Simulation summary

We ran ωB97M-V//ωB97X-D3(BJ) on gaseous MoCl3(NEt2) (name: trichloro(diethylamido)molybdenum) (remark: not checked against measurements) and found that its vertical ionization energy is 7.94 eV, its adiabatic ionization energy is 7.53 eV, its vertical electron affinity is 1.49 eV, its adiabatic electron affinity is 2.24 eV and its anion vertical detachment energy is 3.14 eV.
We ran ωB97M-V//ωB97X-D3(BJ) on gaseous B(O)Me (name: methyloxoboron) (remark: not checked against measurements) and found that its vertical ionization energy is 12.50 eV and its adiabatic ionization energy is 11.99 eV.